Computed values

PET-OMat-S (machine-learned potential) run on Ti2WNbO8 (space group Pm), +1.2% (100) biaxial strain finished: energy relative to the unstrained cell = 2.387 meV/atom, mean in-plane stress, positive in tension = 2.623 GPa
SevenNet-0 (machine-learned potential) run on LaLuSi2O7 (space group C2) finished: shear modulus (Hill average) = 49.80 GPa, Young's modulus (Hill average) = 132.2 GPa, Poisson's ratio (Hill average) = 0.327, longitudinal speed of sound in a polycrystal = 6.031 km/s, transverse speed of sound in a polycrystal = 3.057 km/s, elastic Debye temperature = 426.8 K
PET-OMat-S (machine-learned potential) run on Zn5Ni4Pt (space group C2/m) finished: shear modulus (Hill average) = 57.62 GPa, Young's modulus (Hill average) = 153.5 GPa
DFT (PBE) run on ZrO2 (space group Pca2_1), +1% (100) biaxial strain finished: lowest optical phonon at the zone centre (negative if imaginary) = 114.2 cm⁻¹, mean electronic relative permittivity = 5.470, long-wavelength refractive index (mean over directions) = 2.339; vs experiment: unstrained ZrO2 (phase not stated): electronic permittivity = 4.8 (refractive index squared), refractive index = 2.13
PET-OMat-S+D3(BJ) (machine-learned potential) run on ordered InSe0.25S0.75 (space group P3m1) finished: volume = 27.1 Å³ per atom
PET-OMat-S (machine-learned potential) run on Mn4Li12SO11 (space group Amm2), +3% (010) biaxial strain (remark: not the ground state) finished: volume = 11.7 Å³ per atom
DFT (LDA) run on ordered Sn0.5Si0.5O2 (space group Cmmm), -2% (001) biaxial strain finished: theoretical band gap = 2.84 eV
PET-OMat-S (machine-learned potential) run on Ni6PdFe (space group P4/mmm), +4.5% (001) biaxial strain finished: energy relative to the unstrained cell = 27.05 meV/atom, mean in-plane stress, positive in tension = 7.258 GPa